DFT results

Formula & Symmetry & System & Method & Result \\
\hline
ScAgSe$_{2}$ & P3m1, trigonal & - & HSE06 & formation energy from the elements -1.3 eV/atom \\
TiVGe$_{4}$ & F222, orthorhombic & (001) in-plane biaxial strain of +2.4% & SevenNet-l3i5 (machine-learned potential) & strain-induced change in total energy 10.24 meV atom⁻¹; average in-plane stress (σ$_{xx}$ + σ$_{yy}$)/2 (tensile > 0) 4.126 GPa \\